Calculated properties

Q: What does r²SCAN+rVV10 give for the reaction Si-CH3 + HF → Si-F + CH4 of one molecule with one Si-CH3 bond in organosilicate glass (SiCOH) with CH3/Si = 2/3 (Si₂₇C₁₈O₄₅H₅₄ model) (pre-reaction complex at one representative 1.83 Å Si–C bond, attacked Si coordinated by 3 O and 1 C, leaving C by 3 H and 1 Si at 108°, 111° and 113° to that bond) (remark: the glass is a bond-switching model)?
A: The Bader charge of the attacked Si is 3.15 e, the Bader charge of the leaving C is -0.75 e, the Bader charge of the molecule's F is -0.80 e and the Bader charge of the transferred H is 0.76 e.

Q: What does r²SCAN with half a core hole give for an O atom (of a hydroxyl; neighbours Ga at 2.11 Å (which has 5 O), Zn at 2.11 Å (6 O), In at 2.19 Å (5 O); H at 0.969 Å; 0.97 Å from the defect) at interstitial H (charge +1; as a hydroxyl; nearest metals Ga at 2.6 Å, In at 2.6 Å, Zn at 2.6 Å, Zn at 2.9 Å and Ga at 3.2 Å) in amorphous-phase InGaZnO₄ (remark: such values missed their lab check; a learned potential made the glass; includes a lasting rearrangement of the glass)?
A: The shift of the onset of the O K-edge absorption (relative to the same atom without the defect) is 1.97 eV and the shift of the centroid of the O K-edge absorption (relative to the same atom without the defect) is 1.25 eV.

Task: estimate the HSE06-D3//r²SCAN+rVV10 result for SF₆ adsorbed on single-layer MoS₂ without a substrate (intact molecule, surface coverage 0.72 nm^-2) (remark: not checked against measurements).
Answer: adsorption energy (negative if bound) -0.26 eV

Q: What does HISS give for O vacancy with 2 added H atoms near the amorphous Al₂O₃/amorphous InGaZn₄O₇ interface (in the amorphous Al₂O₃, 0.2 Å away from interface 1) (remark: one site in one model; a nearby site is lower; a lower state of another sort isn't counted; a lower structure may be missing; the passivant doesn't stay bonded at the defect; not checked against measurements)?
A: The binding energy (positive if bound) relative to 2 free H atoms (Fermi level at the VBM of amorphous InGaZn4O7) is 9.64 eV and the binding energy (positive if bound) relative to 2 free H atoms (Fermi level at mid-gap of amorphous InGaZn4O7) is 6.25 eV.

Q: What does r²SCAN+rVV10 give for the reaction N(surface) + 1/2 O2(g) → O(surface) + 1/2 N2(g) on initially bare cubic TaN(100), after replacing 10.4 N per nm² by O (lateral cell area of 0.77 nm²) (remark: not checked against measurements; a rebuilt layer, which a real surface needn't reach; the starting surface has a lower form)?
A: The mean reaction energy (from zero up to this coverage) is -2.72 eV.

Task: estimate the ωB97M-V//ωB97X-D3(BJ) result for the gas-phase dissociative ionization e⁻ + ZnCl(NH2) → ZnCl + NH2⁺ + 2 e⁻ (remark: not checked against measurements).
Answer: thermochemical threshold energy at 0 K 14.62 eV

Q: What does r²SCAN+rVV10 give for an unsupported (100) nanosheet comprising 8 cationic layers of orthorhombic Pca21-Hf₀.₅Zr₀.₅O₂ (polar axis along c, alternating Hf and Zr planes, clean surfaces) (remark: not checked against measurements)?
A: The mean bond length of O bound to 2 cations (at the polarization's positive face) is 2.02 Å, the mean Bader charge of O bound to 2 cations (at the polarization's positive face) is -1.27 e, the mean bond length of O bound to 3 cations (at the polarization's positive face) is 2.08 Å, the mean Bader charge of O bound to 3 cations (at the polarization's positive face) is -1.31 e, the mean bond length of O bound to 4 cations (at the polarization's positive face) is 2.23 Å and the mean Bader charge of O bound to 4 cations (at the polarization's positive face) is -1.34 e.

Task: estimate the B3LYP-D4/C-PCM result for TS1 of aqueous Si-N scission by HF₂⁻ (silicon nitride modeled as the cluster Si(NH₂)₂F-NH₂) (3 further explicit waters, etchant at 1 mol/L, associative path; at this point: Si-F forms).
Answer: Si-N distance (bond to the leaving group) 1.685 Å, magnitude of the imaginary frequency 99 cm-1, Si-F distance (forming bond) 2.693 Å and angle between the forming bond and the bond to the leaving group 77 degrees

Q: What does r²SCAN ΔSCF on r²SCAN+rVV10 geometries give for a surface O atom (bonded to H and Al, and to P of the adsorbate; donating 2 H bonds to O; 0.5 Å above the adsorbate-free surface's top heavy atom) beside intact adsorbed PF5 on hydroxylated α-Al2O3(0001), with 15.3 bridging OH per nm² (coverage 0.73 per nm²) (remark: its lab check passed, but had no case like this; at best metastable, as a reacted form is lower; a bond of the surface opens)?
A: The core-level O 1s binding energy (from the vacuum level of the adsorbate-free surface, calibrated to one measured line) is 536.99 eV, the core-level O 1s binding-energy shift (relative to the substrate's own line) is 2.75 eV, the initial-state part of the O 1s shift (relative to the substrate's own line) is 2.19 eV and the final-state (screening) part of the O 1s shift (relative to the substrate's own line) is 0.56 eV.

Task: estimate the scalar-relativistic r²SCAN result for an isolated pair of neutral Cd and Bi atoms (lowest electronic state found, relative to the separate atoms) (remark: not checked against measurements).
Answer: interaction energy (0.4 Å apart) 8719.0 eV, interaction energy (0.45 Å apart) 6113.9 eV, interaction energy (0.5 Å apart) 4439.1 eV, interaction energy (0.6 Å apart) 2507.9 eV, interaction energy (0.7 Å apart) 1458.9 eV and interaction energy (0.8 Å apart) 874.4 eV

Task: estimate the r²SCAN on r²SCAN+rVV10 geometries result for a Cl atom (in AlCl2; bonded to Al; accepting an H bond from O; one of 2 alike) of the adsorbed product of the step O-H* + AlCl3 → O-AlCl2* + HCl on α-cristobalite SiO2(101) with 4.9 single silanols per nm² (coverage 0.61 per nm²) (remark: the product may have lower forms).
Answer: Bader charge of Cl (ground state) -0.80 e, Bader charge of Cl (with the core hole, counting its charge) 0.04 e, adsorbate's gain of Bader electrons with the core hole (which overstates the charge transfer) 0.11 and range of the initial-state Cl 2p3/2 shifts over the like atoms (highest less lowest) 0.09 eV

Task: estimate the PBE0-D3(BJ) result for the gas-phase reaction InH2(OEt) → InH + EtOH.
Answer: magnitude of the transition state's imaginary frequency 1308 cm-1, In-H distance in the transition state (breaking bond) 1.770 Å, In-O distance in the transition state (breaking bond) 2.174 Å and O-H distance in the transition state (forming bond) 1.504 Å

Q: What does DD-PBE0 on HSE06 geometries give for a N substitutional on O next to a N substitutional on O in monoclinic HfO₂ [P2₁/c] (charge -1, spin 1/2, on the O site with 4 Hf at a mean 2.20 Å and the O site with 4 Hf at a mean 2.20 Å, about Ci symmetry, nucleus: O with 3 Hf at 2.04 to 2.12 Å, 4.29 Å from the atom with the most spin, mean of 2 alike) (remark: this charge is never the stable one)?
A: The isotropic ¹⁷O hyperfine coupling a is -2.06 MHz, the axial ¹⁷O hyperfine coupling b (A∥ = a + 2b) is -0.77 MHz, the quadrupole coupling eQVzz/h of ¹⁷O is -0.80 MHz and the net spin on the atom (in its Voronoi cell) is 0.004 electrons.

Q: What does optB88-vdW//rev-vdW-DF2 give for an adlayer of SiH on Co/Si-terminated CoSi(100) (1.17 nm² cell) (remark: not checked against measurements; a forced packing, past saturation)?
A: The mean formation energy per adsorbate (15.4 per nm², against SiH4(g) and H2(g)) is 0.03 eV.

Task: estimate the optB88-vdW//rev-vdW-DF2 result for the reaction Ru(EtCp)2* → Ru(EtCp)* + (EtCp)* on Ru(0001) precovered with 1.3 (EtCp) per nm² (simulation cell of 1.59 nm² in the surface plane) (remark: the same calculation in rev-vdW-DF2 missed its lab check on clean surfaces' barriers; DFT didn't follow the whole path).
Answer: activation barrier from the adsorbed reactant 1.49 eV and energy of the transition state relative to the gas-phase reactant 0.22 eV

Task: estimate the DFT (PBEsol) result for Ruddlesden-Popper Ba2HfO4 (stress-free, space group I4/mmm, the ideal Ruddlesden-Popper cell's axes a ≤ b).
Answer: lattice constant a 4.149 Å, lattice constant b 4.149 Å, lattice constant c 13.337 Å and volume per formula unit 114.80 Å³

Task: estimate the RPBE//rev-vdW-DF2 result for the reaction Pt(MeCp)(CH3)3(g) + 2 SiH3Cl(g) → PtSi(s) + cyclo[C(CH2)CHCHCHCH](g) + SiCl2(g) + 3/2 C2H4(g) + 5 H2(g) (remark: this method missed its lab check, putting depositions too far uphill).
Answer: electronic reaction energy 1.33 eV, reaction free energy with each gas at 1 bar (200 °C) -2.53 eV, reaction free energy with each gas at 1 bar (300 °C) -3.20 eV and reaction free energy with each gas at 1 bar (400 °C) -3.88 eV

Task: estimate the LAK on r²SCAN geometries result for an In atom (bonded to 5 O; 3.99 Å from the defect) at an O vacancy (charge +2; the missing O was bonded to 2 In, 1 Ga and 1 Zn; nearest metals In at 2.0 Å, Zn at 2.3 Å, Ga at 2.3 Å, In at 2.7 Å and In at 3.4 Å) in non-crystalline In–Ga–Zn oxide with [In]:[Ga]:[Zn] = 4:2:3 (remark: such values missed their lab check, which had only other elements; a learned potential made the glass; the structure isn't a minimum in HSE06).
Answer: quadrupole coupling C_Q of ¹¹⁵In 197 MHz

Q: What does vdW-DF2 give for SiH₂Cl₂ on clean NiAl(110) (intact molecule, surface coverage 1.08 nm^-2) (remark: partly dissociated, with a bond stretched by over 18%)?
A: The shortest bond from adsorbate Si to surface Ni is 2.36 Å.

Q: What does r²SCAN+rVV10 give for a free-standing (0001)-cut membrane of corundum-structured Ga₂O₃ (R3̄c) comprising 6 cationic layers (Miller indices referred to a 5.0 × 5.0 × 13.4 Å cell, clean surface) (remark: not checked against measurements)?
A: The mean bond length of O bound to 3 cations (at the surface) is 1.89 Å and the mean Bader charge of O bound to 3 cations (at the surface) is -1.26 e.

Q: What does r²SCAN on HSE06 geometries give for a N substitutional on O next to a N substitutional on O in ZnO (charge +1, spin 1/2, about C1 symmetry, nucleus: Zn with 2 O at 1.98 to 2.00 Å, 1 N at 2.10 Å and 1 Zn at 2.57 Å, 2.81 Å from the atom with the most spin) (remark: this charge is never the stable one; the isotropic part lacks core polarization)?
A: The isotropic ⁶⁷Zn hyperfine coupling a is 19.3 MHz and the axial ⁶⁷Zn hyperfine coupling b (A∥ = a + 2b) is 4.97 MHz.

Task: estimate the LAK on r²SCAN geometries result for an In atom (neighbours O at 2.12, 2.13, 2.13, 2.15 and 2.16 Å; nearest metal Zn at 2.93 Å; 2.58 Å from the defect) at an O vacancy (charge +1; the missing O was bonded to 2 In and 2 Zn; nearest metals Zn at 2.1 Å, Zn at 2.2 Å, In at 2.3 Å, In at 2.6 Å and Zn at 3.3 Å) in In-Zn-O in the amorphous phase (In:Zn at. ratio 1:2) (remark: not checked against measurements; a learned potential made the glass; it may ionize in a larger cell; the isotropic part lacks core polarization; this form is never the stable one in HSE06).
Answer: isotropic ¹¹⁵In hyperfine coupling 53.0 MHz, principal ¹¹⁵In hyperfine value (smallest in size) 51.1 MHz, principal ¹¹⁵In hyperfine value (middle in size) 51.7 MHz and principal ¹¹⁵In hyperfine value (largest in size) 56.2 MHz

Q: What does a collision-limit estimate on PBE0-D3(BJ) with Lindemann falloff give for the gas-phase reaction Co(tmeda)Cl2 → CoCl2 + tmeda (tmeda: tetramethylethylenediamine) (remark: not checked against measurements)?
A: The log10 of an upper bound on the rate constant in s⁻¹ (300 °C, in 100 Pa of N2) is -0.5.

Task: estimate the transition-state theory on rev-vdW-DF2//r²SCAN+rVV10 result for (1,3-cyclohexadiene)(p-cymene)ruthenium adsorbed on β-Si3N4(0001) with 6.0 OH and 6.0 NH per nm² (1.50 nm² cell) (remark: not checked against measurements; the slab has a lower form).
Answer: Arrhenius activation energy of molecular desorption (250 °C) 0.59 eV, log10 of the rate constant of molecular desorption in s⁻¹ (150 °C) 11.6 and log10 of the rate constant of molecular desorption in s⁻¹ (250 °C) 12.9

Task: estimate the r²SCAN-D4//ωB97X-D3(BJ) result for the gas-phase ion-pair formation e⁻ + Al(tBu)Cl2 → AlCl2⁻ + tBu⁺ + e⁻ (remark: not checked against measurements).
Answer: thermochemical threshold energy at 0 K 7.34 eV

Q: What does binary-encounter-Bethe (BEB) theory on Hartree-Fock orbitals with an ωB97M-V threshold give for gaseous ReO2F (name: fluorodioxorhenium) (remark: not checked against measurements; Hartree-Fock's electronic state may differ from DFT's)?
A: The peak total electron-impact ionization cross section is 7.33 Å² and the electron energy at the peak of the ionization cross section is 100 eV.

Q: What does HSE06 (partly with r²SCAN force constants) + Boltzmann transport (3- and 4-phonon scattering) give for wurtzite BeO [P6₃mc] (mean over all directions) (remark: not checked against measurements)?
A: The lattice thermal conductivity at 300 K (isotopically pure) is 391 W/(m K).

Task: estimate the r²SCAN with semicore states result for an O atom (bonded to 3 In and 1 Ga at 1.88 to 2.45 Å) in non-crystalline In–Ga–Zn oxide with [In]:[Ga]:[Zn] = 2:1:1 (defect-free, melt-quenched sample 3) (remark: such values missed their lab check; a learned potential made the glass).
Answer: quadrupole coupling C_Q of ¹⁷O 2.67 MHz

Task: estimate the r2SCAN meta-GGA result for an In atom (bonded to 6 O; 3.22 Å from the defect) at interstitial H (charge -1; as a hydroxyl; nearest metals In at 2.5 Å, In at 2.5 Å, In at 2.8 Å, In at 3.0 Å and In at 3.1 Å) in In-Ga-O in the amorphous phase (In:Ga at. ratio 3:1) (remark: such values missed their lab check, which had only other elements; a learned potential made the glass; it may ionize in a larger cell; metals trap two of the electrons, and in HSE06 such forms are almost never as stable as charge +1; includes a lasting rearrangement of the glass).
Answer: quadrupole coupling C_Q of ¹¹⁵In 271 MHz and field-gradient asymmetry η 0.61

Task: estimate the r2SCAN meta-GGA result for a free-standing [100] nanowire (d = 1.2 nm) of CoSi₂ [Fm3̄m] (48 atoms per unit cell, composition Co₁₆Si₃₂) (remark: magnetic here, unlike the bulk, perhaps spuriously).
Answer: mean change in bond length on relaxing from the ideal cut -0.2 % and largest distance between nuclei across the wire 10.8 Å

Q: What does transition-state theory on r²SCAN+rVV10 give for the reaction Mo(NtBu)2(NMe2)2 → Mo(NtBu)(NMe2)2* + NtBu* (Mo(NtBu)2(NMe2)2 = bis(tert-butylimido)bis(dimethylamido)molybdenum) at a full inhibitor layer of acetic acid (bound by AcOH → C2H3O* + O* + ½ H2; 3.9 per nm²), less one molecule per cell, on bare Mo(110) surface (1.54 nm² surface unit cell, gas-phase pressure of 10 Pa) (remark: not checked against measurements; from a constrained structure, not a true saddle; the inhibitors move aside, over an unknown barrier; with estimated vibrations)?
A: The Arrhenius activation energy of the reaction from the adsorbed state (250 °C) is 1.45 eV, the log10 of the prefactor of the reaction from the adsorbed state in s⁻¹ (250 °C) is 9.5, the log10 of the rate constant of the reaction from the adsorbed state in s⁻¹ (250 °C) is -4.4, the log10 of the reverse rate constant in s⁻¹ (250 °C) is -4.8 and the log10 of the reaction probability per collision (250 °C) is -12.8.

Task: estimate the DD-PBE0 on HSE06 geometries result for an oxygen divacancy in hexagonal La₂O₃ (charge -3, spin 3/2, on the O site with 4 La at a mean 2.39 Å and the O site with 4 La at a mean 2.39 Å, about C2h symmetry, nucleus: O with 6 La at 2.66 to 2.77 Å, 2.77 Å from the atom with the most spin, mean of 2 alike) (remark: the ground state is unsure).
Answer: isotropic ¹⁷O hyperfine coupling a -1.32 MHz, axial ¹⁷O hyperfine coupling b (A∥ = a + 2b) -0.29 MHz, quadrupole coupling eQVzz/h of ¹⁷O 0.61 MHz and net spin on the atom (in its Voronoi cell) 0.024 electrons